{"compound": "gallium antimonide", "system": "interstitial Cu", "method": "DD-RSH-CAM", "Cu–Ga nearest-neighbour bond length for charge +1 [angstrom]": 2.58}